Calculated properties

r2SCAN meta-GGA gives an NbOI2-type monolayer of NbOI2 (in a form that is antipolar, with alternate rows of cells reversed, on the polar form's lattice) (remark: not checked against measurements) an energy relative to the polar form of 0.4 meV per 8-atom cell.

detailed balance with unit sticking on r²SCAN+rVV10//rev-vdW-DF2 gives WI4 adsorbed on the Si-terminated (112) surface of tetragonal WSi2 (remark: the same calculation in rev-vdW-DF2 missed its lab check on binding energies; the surface itself rearranges; some starts fell apart, so it may be short-lived) a log10 of the desorption rate constant in s⁻¹ (200 °C) of -21.1, a log10 of the desorption rate constant in s⁻¹ (300 °C) of -14.3 and a log10 of the desorption rate constant in s⁻¹ (400 °C) of -9.5.

harmonic transition-state theory on RPBE//rev-vdW-DF2 predicts that CH3CH(CH3)NCCH3_ads → CH3C(CH3)NCCH3_ads + H_ads on silicon-terminated CoSi2(111) has a log10 of the forward rate constant in s⁻¹ (200 °C) of -1.1, a log10 of the forward rate constant in s⁻¹ (300 °C) of 1.3, a log10 of the forward rate constant in s⁻¹ (400 °C) of 2.9 and a log10 of the backward rate constant in s⁻¹ (300 °C, per site at unit coverages) of 5.9.

ωB97M-V//r²SCAN+rVV10 predicts that the reaction O-H* + HfCl4 → O-HfCl3* + HCl at a full inhibitor layer of acetic acid (bound by AcOH + OH* → C2H3O2* + H2O; 3.4 per nm²) on amorphous WO3 with 4.1 OH per nm² (a model of tungsten's native oxide) (1.46 nm² cell) (remark: not checked against measurements; one patch of a glass that a learned potential made) has a reaction energy (from the separated reactants to the adsorbed products) of -0.94 eV and a reaction energy (from the separated reactants to the separated products) of -0.63 eV.

r²SCAN+rVV10 predicts that tetragonal (P42/nmc) ZrO2 with Ca on 3.12% of the cation sites, compensating vacancies on 1.56% of the O sites and uncompensated vacancies on 3.12% of the O sites (stress-free, one quasi-random Zr31CaO61 cell) has an effective coordination number of Ca of 6.8, a mean bond length of Ca of 2.331 Å, an effective coordination number of Zr of 6.5, a mean bond length of Zr of 2.153 Å, an effective coordination number of O of 3.4 and a mean bond length of O of 2.157 Å.

LAK + Landauer transport predicts that Mg at the (10-12)[1-210] symmetric tilt grain boundary in hcp Ru (sitting substitutionally on Ru positions, solute excess counted as 1.46 solute atoms per nm²) (remark: the same calculation in r2SCAN missed its lab check on pure metals' clean boundaries; may not be converged) has a specific resistance added to the clean boundary's of 0.043 fΩ m², a specific resistance of 0.594 fΩ m², a mean electron reflection probability of 50.9 % and a Landauer conductance per area of 0.8582 ×10¹⁵ S/m².

LAK on r²SCAN geometries gives an O atom (bonded to 3 In and 1 Zn; 3.54 Å from the defect) at an O vacancy holding one H (charge -1; as H on metal; the missing O was bonded to 2 In and 1 Ga; nearest metals Ga at 1.7 Å, In at 1.8 Å, In at 2.2 Å, Ga at 3.3 Å and Zn at 3.5 Å) in melt-quenched amorphous InGaZnO4 (quench rate 3 K/ps) (remark: such values missed their lab check; a learned potential made the glass; it may ionize in a larger cell; metals trap two of the electrons, and in HSE06 such forms are almost never as stable as charge +1) a quadrupole coupling C_Q of ¹⁷O of -2.51 MHz.

r²SCAN+rVV10//rev-vdW-DF2 gives the reaction CNH2* → NH2* + C* on Ru/Si-terminated CsCl-type RuSi(110) (remark: not checked against measurements) a reaction energy (each species adsorbed separately) of 0.35 eV.

optB88-vdW on rev-vdW-DF2 geometries gives an ordered monolayer of the aminosilane C15H35NOSi (O-H* + R-SiMe2(NMe2) → O-SiMe2R* + HNMe2, R = 11-hydroxyundecyl) on (0001) face of α-quartz (SiO2) carrying 9.7 geminal silanol groups per square nanometre (molecules packed at 2.44 per nm², 2 to a cell) (remark: not checked against measurements) a reaction energy per molecule (from the uncoated surface and the gas, negative if favourable) of -1.76 eV.

r²SCAN with HSE06 band edges predicts that a Ga_Al center in ordered In0.125Al0.875N in Cm (ordered alloy, substitution at a 2a site surrounded by 4 nitrogen atoms on average 1.91 Å away, with gallium and aluminum chemical potentials of -1.1 and -3.06 eV referenced to the pure elements) (remark: not checked against measurements) has a formation energy with Fermi level at valence band top (charge 0) of -0.05 eV and a formation energy with Fermi level in mid gap of -0.05 eV.

rev-vdW-DF2 predicts that an ordered monolayer of the thiol C4H10S (R-SH → RS* + ½ H2, R = butyl) on unmodified gold (111) (molecules packed at 5.49 per nm², 2 to a cell) (remark: not checked against measurements; without the metal adatoms that real thiolates bind; without the herringbone reconstruction) has a reaction energy per molecule (from the uncoated surface and the gas, negative if favourable) of -0.68 eV and a reaction energy per area (from the uncoated surface and the gas, negative if favourable) of -3.7 eV/nm².

HSE06 ΔSCF on r²SCAN geometries predicts that an O atom (neighbours In at 2.12 Å (which has 5 O), In at 2.14 Å (5 O), In at 2.16 Å (6 O), In at 2.34 Å (7 O)) in In-Ga-O in the amorphous phase (In:Ga at. ratio 3:1) (defect-free quenched configuration #1) (remark: not checked against measurements; a learned potential made the glass) has a core-level O 1s binding-energy shift (relative to its element's mean in the defect-free film) of -0.18 eV.

ωB97X-D3(BJ) gives the gas-phase ligand exchange Ni(acac)2 + BH3 → NiH(acac) + BH2OC(CH3)(CHC(CH3)(O)) (acac: acetylacetonate) (remark: a ground state's spin is unsure) a reaction entropy at 298 K and 1 bar of 23.0 J/(mol K) and a zero-point contribution to the reaction enthalpy of 9.4 kJ/mol.

harmonic transition-state theory on r²SCAN+rVV10//rev-vdW-DF2 predicts that the reaction Al(CH3CH(CH2)CH3)(N(CH3)2)* → Al(CH3CH(CH2)CH3)* + N(CH3)2* on Al-terminated Al3Ta(110) (remark: the same calculation in rev-vdW-DF2 missed its lab check on barriers) has a log10 of the forward rate constant in s⁻¹ (200 °C) of 2.1, a log10 of the forward rate constant in s⁻¹ (300 °C) of 4.1, a log10 of the forward rate constant in s⁻¹ (400 °C) of 5.5 and a log10 of the backward rate constant in s⁻¹ (300 °C, per site at unit coverages) of 9.0.

r²SCAN+rVV10 predicts that the reaction SiHCl3(g) → SiHCl2* + Cl* (dissociative adsorption) at the two atoms of one dimer (bare Ge and bare Ge) on otherwise H-passivated Ge(001)-2×1 surface (cell cross-section 2.56 nm² parallel to the surface) has a zero-point correction to the activation barrier (from the adsorbed state) of -0.01 eV, a zero-point correction to the transition-state energy (relative to the separated reactants) of -0.01 eV, a zero-point correction to the adsorption energy before reaction of 0.01 eV and a zero-point correction to the reaction energy (from the separated reactants to the product) of 0.01 eV.

DFT (PBEsol) predicts that wurtzite GaN alloyed with Sc at 16.7% of the cation sites ((0001) film, ε_xx = ε_yy = +1%, single SQS cell (Ga40Sc8N48)) (remark: not checked against measurements) has a lattice constant a of 3.270 Å and a lattice constant c of 5.163 Å.

optB88-vdW//rev-vdW-DF2 predicts that Mo(cyclo[CCHCHCHCHCH])(C6H6) adsorbed on Mo(110) precovered with 11.4 O per nm² (1.75 nm² of surface per periodic cell) (remark: the same calculation in rev-vdW-DF2 missed its lab check on clean surfaces; the layer rearranges into a higher form than its reference, and a lower one may exist; the layer has a lower arrangement that the search missed) has a formation energy (against Mo(s), CH4(g) and H2(g)) of 11.32 eV.

B2GP-PLYP-D3(BJ)//ωB97X-D3(BJ) gives the gas-phase bond fission of OsS2 yielding OsS + S (remark: not checked against measurements) a bond dissociation energy at 0 K of 5.17 eV.

PW6B95-D3(BJ)//ωB97X-D3(BJ) predicts that the gas-phase abstraction AlH(CH3)2 + OH → AlH(CH2)(CH3) + H2O has a reaction enthalpy at 298 K of -77.6 kJ/mol.

harmonic transition-state theory on optB88-vdW//rev-vdW-DF2 predicts that the reaction Al(CH3CH(CH3)O)(N(CH3)2)* → Al(N(CH3)2)* + CH3CH(CH3)O* on Al-terminated γ-TiAl(110) (remark: the same calculation in rev-vdW-DF2 missed its lab check on barriers) has a log10 of the forward rate constant in s⁻¹ (200 °C) of 4.8, a log10 of the forward rate constant in s⁻¹ (300 °C) of 6.4, a log10 of the forward rate constant in s⁻¹ (400 °C) of 7.4 and a log10 of the backward rate constant in s⁻¹ (300 °C, per site at unit coverages) of 10.9.

harmonic transition-state theory on rev-vdW-DF2 gives the reaction Ir(MeCp)(cod)* → Ir(cod)* + (MeCp)* on Ir(111) (cod: 1,5-cyclooctadiene) (remark: this method missed its lab check on barriers; the saddle is mainly another motion than the bond's breaking) a log10 of the forward rate constant in s⁻¹ (200 °C) of 3.9, a log10 of the forward rate constant in s⁻¹ (300 °C) of 5.6, a log10 of the forward rate constant in s⁻¹ (400 °C) of 6.8, a log10 of the backward rate constant in s⁻¹ (300 °C, per site at unit coverages) of -18.3 and a log10 of the reaction probability per collision from the gas (300 °C) of -1.0.

r²SCAN+rVV10 gives polar orthorhombic (Pca21) Hf0.5Zr0.5O2 with Al on 12.5% of the cation sites and compensating vacancies on 3.12% of the O sites (stress-free, one quasi-random Hf14Zr14Al4O62 cell) (remark: not checked against measurements; the polar phase is strongly distorted; a more distorted form of the stress-free polar phase is lower) a mean optical permittivity of 4.68.

HSE06 + one-dimensional multiphonon theory gives a Bi_Si center in c-silicon (M_tot = 0 μ_B at q = +1, M_tot = 1 μ_B at q = 0) (remark: depends on the cell's size; such values missed their lab check badly, and real capture can be far faster) a direct multiphonon capture cross-section at 300 K (electron capture at charge +1) of 1.4e-14 cm², a direct multiphonon capture cross-section at 150 K (electron capture at charge +1) of 2.7e-14 cm², a direct multiphonon capture cross-section at 450 K (electron capture at charge +1) of 1e-14 cm², a direct multiphonon capture coefficient at 300 K (electron capture at charge +1) of 3e-07 cm³/s and an activation energy of the capture cross-section near 300 K (electron capture at charge +1) of -0.02 eV.

DFT-LDA gives polar orthorhombic (Pca21) HfO2 with Er on 6.25% of the cation sites and compensating vacancies on 1.56% of the O sites ((111) film at 0% biaxial strain, one quasi-random Hf30Er2O63 cell, single domain, axis 1 the long one and 3 along the polarization as counted from fluorite) (remark: not checked against measurements) a piezoelectric constant d33,f of a clamped film (along its normal) of -1.32 pm/V.